Formula & Symmetry & Case & Theory & γ_surf [J/m²] \\
\hline
lanthanum telluride (La3Te4) & #220 & (310)-oriented surface & r2SCAN+rVV10 & 0.72 \\
intermetallic GdZnGa & #194 & (10-12)-oriented surface & r²SCAN & 1.16 \\
intermetallic NiAgSn2 & #164 & (0001)-oriented surface, non-spin-polarized & r²SCAN & 1.05 \\
intermetallic Ta2Mn3Ir & #194 & (21-30)-oriented surface & r²SCAN & 2.61 \\